compound & symmetry & theory & r2SCAN gap with SOC [eV] \\
\hline
C16H18Cs2N4O12V2 & P-1 & r2SCAN + spin-orbit coupling & 1.81 \\
C4HN7O3 & P21/c & r2SCAN + spin-orbit coupling & 2.38 \\
Rb2Pb2Te2S & C2/m & r2SCAN + spin-orbit coupling & 0.74 \\
AcInO3 & Pnma & r2SCAN + spin-orbit coupling & 3.14 \\
Rb2AgMg2F7 & I4/mmm & r2SCAN + spin-orbit coupling & 3.74 \\
ZnCl2 & I-42d & r2SCAN + spin-orbit coupling & 4.64 \\
RaSr2OsO6(O2) & P2/m & r2SCAN + spin-orbit coupling & 0.40 \\
Fr6NiSi2O8 & P-1 & r2SCAN + spin-orbit coupling & 1.84 \\
NaScCl4 & C2/c & r2SCAN + spin-orbit coupling & 3.95 \\
Cs2HfBrCl5 & I4mm & r2SCAN + spin-orbit coupling & 3.95 \\
C6H15Cl2N & P-1 & r2SCAN + spin-orbit coupling & 5.01 \\
UTeO6 & P21/c & r2SCAN + spin-orbit coupling & 1.73 \\
C10H4Cl8N2Zn & P42nm & r2SCAN + spin-orbit coupling & 3.55 \\
BaLaCdTaO6 & Cm & r2SCAN + spin-orbit coupling & 4.12 \\
Rb3PbF7 & Cm & r2SCAN + spin-orbit coupling & 3.56 \\
Li5SiN3 & C2/c & r2SCAN + spin-orbit coupling & 2.91 \\
Ca2PdO3 & Immm & r2SCAN + spin-orbit coupling & 0.50 \\
LiZrCoSn & F-43m & r2SCAN + spin-orbit coupling & 1.13 \\
Ba2BiGaO6 & R-3m & r2SCAN + spin-orbit coupling & 1.06 \\
CuIn4AlSe8 & P-42m & r2SCAN + spin-orbit coupling & 0.65 \\
SrPbTe2 & R-3m & r2SCAN + spin-orbit coupling & 1.13 \\
C14H8O3 & C2/c & r2SCAN + spin-orbit coupling & 2.24 \\
K2SiH2F4 & C2/m & r2SCAN + spin-orbit coupling & 7.21 \\
BaAg2TiF8 & P2/m & r2SCAN + spin-orbit coupling & 2.13 \\